First-principles data

TS for the abstraction MoO$_2$F$_2$ + SiCl$_3$ → MoO$_2$F + SiCl$_3$F in the gas phase, doublet pathway
functional: ωB97X-D3(BJ)
magnitude of ν$_{imag}$: 138 cm^-1
additional inter-reactant Mo–Si bond distance: 2.72 angstrom
Mayer bond order of the additional Mo–Si bond between the two reactants: 0.45
net charge of the first reactant fragment from Hirshfeld population analysis: -0.15 e
net unpaired spin population on the atoms from the first reactant: 0.53

α-quartz SiO$_2$(0001) with a geminal-silanol density of 9.7 nm⁻², plus 0.7 HF/nm², recoil ejection of H2O from the surface, 0.7894 eV recoil of H$_2$O as a whole along the outward surface normal, no covalent bonds to the surface, O 0.68 Å below the highest atom, 1.44 nm² cell, 0 K, single trajectory
functional: r²SCAN molecular dynamics
remark: may be off, as the trajectory didn't conserve energy well
force on H$_2$O at 17.8 fs (positive back toward the surface): 0.30 eV/Å
force on H$_2$O at 37.3 fs (positive back toward the surface): 0.33 eV/Å
force on H$_2$O at 61.3 fs (positive back toward the surface): 0.27 eV/Å
force on H$_2$O at 88.3 fs (positive back toward the surface): 0.16 eV/Å

wurtzite AlN (space group P63mc), Ti on Al's site next to interstitial H, charge -2, spin 1, about Cs symmetry, nucleus: Al with 4 N at 1.83 to 1.91 Å, 3.23 Å from the atom with the most spin, mean of 2 alike
functional: PBEsol on HSE06 geometries
aluminum-27 nuclear quadrupole coupling eQV_zz/h: -4.86 MHz
Voronoi spin population of the atom: 0.007 electrons

product-side complex on the gas-phase ligand-exchange pathway from Rh(C$_2$H$_5$)Cl$_2$ + Zn(C$_2$H$_5$)$_2$ to Rh(C$_2$H$_5$)$_2$Cl + Zn(C$_2$H$_5$)Cl, spin multiplicity 1
functional: ωB97X-D3(BJ)
net charge of the first reactant fragment from Hirshfeld population analysis: -0.28 e

4H-SiC, pair made of a C antisite on the Si site and vanadium on the Si site, 4H polytype, charge -1, spin 1, on the quasi-cubic site of Si and the quasi-cubic site of Si, about C1 symmetry, nucleus: V with 4 C at 2.01 to 2.05 Å, part of the defect and with the most spin
functional: r²SCAN on HSE06 geometries
Voronoi spin population of the atom: 1.799 electrons

α-Ga2O3 (space group R-3c), Rh on Ga's site
functional: hybrid DFT (HSE06)
remark: less sure for a partly filled d or f shell; a charge may not be stable; the carriers may be the host's own; the host's gap may be too narrow
(+2/+3) level relative to the valence band maximum: 0.24 eV
(+2/+3) level's depth below the conduction band minimum: 4.40 eV

RuSi (space group Pm-3m), Ar trapped at a vacancy of Si, Ar next to 8 Ru and 6 Si
functional: DFT (r2SCAN)
remark: not checked against measurements; the small cell strains the interstitial, raising its energy
binding energy E$_b$ between the vacancy and the Ar interstitial (zero-point vibrations omitted, positive if binding is favourable): 6.28 eV
vacancy trapping energy of interstitial argon with zero-point correction (positive when trapping is favorable): 6.28 eV

ligand-exchange pathway from Co(CH$_2$CHCH$_2$)(CO)$_3$ + AlH(CH$_3$)$_2$ to CoH(CO)$_3$ + Al(CH$_2$CHCH$_2$)(CH$_3$)$_2$ in the gas phase
functional: PBE0-D3(BJ)//ωB97X-D3(BJ) (ωB97X-V for some structures)
remark: not checked against measurements; the saddle lies below the separated products
ΔH‡(298 K) relative to separated reactants on the singlet surface: 44.1 kJ mol⁻¹

bilayer of GaSe-type GaInS2 (S-Ga-In-S from the bottom) on PtSe2 in AbC AbbA stacking, site order bottom to top, uppercase = anion, coherently strained layers
functional: rev-vdW-DF2
remark: not checked against measurements
E$_v$ vs. top-surface vacuum level: -5.950 eV
conduction band edge E$_c$ relative to the vacuum level on the upper side: -4.748 eV

Ni$_3$Si (space group No. 221), Hf on the Ni site (Hf$_\text{Ni}$)
functional: PBEsol on r²SCAN geometries
remark: not checked against measurements
heat of solution of hafnium (references: bulk Hf and bulk Ni): 0.81 eV

Be-doped layered hexagonal ZnO (8.33% of cation sites, layers held flat), film constrained in plane to the (0001) net of the wurtzite phase, equibiaxial strain +1%, alloy modeled by one Zn$_{44}$Be$_4$O$_{48}$ SQS
functional: HSE06 on r²SCAN+rVV10 geometries
remark: this method missed its lab check
calculated energy gap (counting any defect levels): 3.0 eV

bare Ru(0001), band of the O-C stretch of CH2 bonded to O and Ru (mixed with the wag of CH2 bonded to O and Ru; one mode per cell) at the reacting site after the step OMe* → H2C=O* + H* (earlier: OMe is adsorbed alone), 1.0 nm² cell
functional: r²SCAN+rVV10
remark: not checked against measurements; the product may have lower forms
infrared intensity per cell for polarization perpendicular to the surface: 2.6 km/mol

gas-phase dissociative electron attachment e⁻ + Cu(acac)(py) → Cu(py)⁻ (as loosely held pieces) + acac, acac: acetylacetonato, py: pyridine
functional: B2GP-PLYP-D3(BJ)//ωB97X-D3(BJ)
remark: not checked against measurements
thermochemical threshold at 0 K: 3.54 eV

CaMgSi$_2$O$_6$ in the amorphous state, one H2 molecule, most stable site in a single supercell, center 2.4 Å from the nearest unperturbed host atom, shortest guest–host distance d(H–O) = 2.18 Å
functional: PBE0-D3(BJ) on r²SCAN+rVV10 geometries
remark: not checked against measurements; a learned potential made the glass
solution energy E$_{sol}$ (gas-phase reference, negative = bound): -0.05 eV

amorphous In-Zn oxide (In:Zn = 1:3), Zn atom (bonded to 4 O; 4.00 Å from the defect) at interstitial H (charge -1; as H on metal; nearest metals Zn at 1.6 Å, Zn at 2.4 Å, Zn at 2.4 Å, Zn at 2.7 Å and Zn at 3.2 Å)
functional: LAK on r²SCAN geometries
remark: such values missed their lab check; a learned potential made the glass; usually not the lowest form at this charge; includes a lasting rearrangement of the glass; the sign means little, as η is near 1
C_Q (e²qQ/h) of ⁶⁷Zn: 12.1 MHz

nitrogen vacancy near the Si$_4$O$_5$N$_2$/Si(001) interface, 3-coordinated site (all Si) in amorphous Si$_4$O$_5$N$_2$, 1.7 Å away from interface 1
functional: hybrid DFT (HSE06)
remark: one site in one model; the carrier is trapped on other atoms nearby; its rebonding leaves an atom further out short of a bond; not converged with the cell's size; this method missed its lab check
defect level (0/-1) above E$_V$ of silicon: 0.84 eV
thermodynamic transition level (0/-1), energy below the conduction band minimum of Si: 0.28 eV
0/-1 CTL referenced to the VBM of amorphous Si$_4$O$_5$N$_2$: 3.28 eV
E$_{CBM}$(a-Si$_4$O$_5$N$_2$) − ε(0/-1): 2.72 eV

amorphous In-Ga-Zn-O (In:Ga:Zn = 1:4:1), In atom (bonded to 5 O; 3.27 Å from the defect) at an O vacancy holding one H (charge -1; as H on metal; the missing O was bonded to 3 Ga; nearest metals Ga at 1.6 Å, Ga at 1.7 Å, Ga at 2.1 Å, Ga at 3.4 Å and Ga at 3.5 Å)
functional: DFT (r2SCAN)
remark: such values missed their lab check, which had only other elements; a learned potential made the glass; metals trap two of the electrons, and in HSE06 such forms are almost never as stable as charge +1
¹¹⁵In C_Q: -309 MHz
asymmetry parameter η of the electric field gradient tensor: 0.59

PtCl2(CO)2 adsorbed on Si-terminated PtSi(011) (axes b < a < c) precovered with 5.7 Cl per nm², slab cell with a surface area of 1.58 nm²
functional: rev-vdW-DF2
remark: this method missed its lab check on clean surfaces; a pose with a barely broken bond is lower; an adsorbed state may be short-lived; it may split as it lands; the clean surface was searched harder than the layer; it binds differently on the clean surface
weakening of adsorption relative to the clean surface (positive if weaker): 1.34 eV

amorphous As2Se3, one HF molecule, at one cell's bottleneck, centred 2.24 Å from the nearest atom of the undisturbed glass, closest contact H to Se 2.04 Å, at the transition state
functional: r²SCAN+rVV10
remark: a learned potential made the glass; a lower path may be missing
net Bader charge on the molecule: -0.12 e
length of the intramolecular bond (r$_{intra}$): 0.971 angstrom
largest atomic displacement u$_{max}$ (glass atoms only): 0.78 angstrom
ΔE$_{strain}$ of the amorphous host: 0.44 eV

N adatom on Cp-covered Rh(111) (1.9 Cp nm⁻²), A = 1.57 nm²
functional: RPBE//rev-vdW-DF2
remark: the same calculation in rev-vdW-DF2 missed its lab check on clean surfaces; the clean surface's cell may differ in width
weakening of adsorption relative to the clean surface (positive if weaker): 0.02 eV

a-Ga-Zn-O (cation ratio Ga:Zn = 2:1), O atom (neighbours Ga at 1.85 Å (which has 4 O), Ga at 1.87 Å (4 O), Ga at 1.97 Å (5 O)) (the lower in binding energy of 2 such), quenched structure 3, no defects, broadening of 1 eV, energy axis shifted so the ZnO peak matches experiment
functional: r²SCAN with half a core hole
remark: such values missed their lab check; a learned potential made the glass
O K-edge absorption threshold (taken at a cross-section of 0.25 Mb): 533.04 eV
normalized first moment of the O K-edge XAS spectrum over 528–548 eV: 539.34 eV
1st peak energy in O K-XANES (of 2 peaks): 537.8 eV
O K-edge NEXAFS peak energy (2nd peak out of 2): 539.6 eV

Pd (space group Fm-3m), in tension along [100], other stresses relaxed
functional: DFT (r2SCAN)
remark: a lower, probably false magnetic state was set aside; past the first instability in r2SCAN
elastic strain energy per atom under a tensile strain of 22.5%: 194.0 meV/atom
elastic strain energy per atom under a tensile strain of 25%: 238.5 meV/atom
elastic strain energy per atom under a tensile strain of 27.5%: 284.9 meV/atom
elastic strain energy per atom under a tensile strain of 30%: 332.9 meV/atom
elastic strain energy per atom under a tensile strain of 32.5%: 381.7 meV/atom
elastic strain energy per atom under a tensile strain of 35%: 430.9 meV/atom

a-HfO$_2$ (6.7 F/nm²), C atom (bonded to H, 2 C and Ru; one of 10 alike) of intact adsorbed RuCp2, surface coverage 0.84 nm⁻²
functional: r²SCAN on r²SCAN+rVV10 geometries
remark: one small patch, and a learned potential made the glass; the surface is metastable, as it has a lower form
C Bader charge (ground state): -0.15 e
atoms-in-molecules (AIM) charge on C with the core vacancy present and its charge counted: -1.20 e
increase in the adsorbate's Bader electron population with the core hole (an overestimate of the charge transfer): 0.09
range (max − min) of C 1s shifts over like atoms in the initial-state approximation: 0.19 eV

gaseous RhMe(CO), name: carbonyl(methyl)rhodium
functional: binary-encounter-Bethe (BEB) theory on G0W0 levels//ωB97X-D3(BJ)
remark: not checked against measurements
total electron-impact ionization cross section at 50 eV: 13.3 Å²
total electron-impact ionization cross section at 70 eV: 14.0 Å²
total electron-impact ionization cross section at 100 eV: 13.7 Å²
total electron-impact ionization cross section at 200 eV: 11.2 Å²
total electron-impact ionization cross section at 500 eV: 6.73 Å²
total electron-impact ionization cross section at 1000 eV: 4.12 Å²